{"compound": "cubic boron arsenide", "system": "Na dopant on a B site (NaB), net charge -2, off-centre Na in the optimised geometry, akin to an interstitial with an adjacent vacancy", "method": "DFT-PBEsol", "remark": "from a small supercell, whose images affect the defect strongly; rough, as a distortion around the defect is nearly unstable", "on-site force constant of Na along the softest direction [eV/Å²]": 5.6, "intermediate principal on-site spring constant k_mid of sodium [eV/Å²]": 13.7, "largest eigenvalue of the on-site force-constant matrix of Na [eV/Å²]": 13.7}